First-principles data

- cadmium magnesium telluride Cd3Mg2Te5 [R3m], +0.8% biaxial strain in the (0001) plane: LAK electron effective mass 0.14 m_0
- HgCd3S2Se2 [R3m]: TASK electron effective mass 0.13 m_0
- niobium tin arsenide Nb6Sn2As [P-62m]: HSE06 cell volume per atom 18.4 Å3/atom
- Mg2Sc2Co intermetallic [I4/mmm]: PET-OMat-S (machine-learned potential) cell volume per atom 20.2 Å3/atom
- Na2MgH4 [I4/mmm]: AM05 (remark: doubtful) electron effective mass 0.45 m_0
- CaLaIrCo [Amm2]: PET-OMat-S (machine-learned potential) (remark: without LO-TO splitting) maximum zone-center phonon frequency (no LO-TO splitting) 285 cm⁻¹
- Pb4H6Cl10Si4 [P-1], at 3 GPa: r2SCAN+rVV10 calculated bandgap 1.88 eV
- Pb4SSe2Te [P-4m2]: PBEsol cell volume per atom 39.6 Å3/atom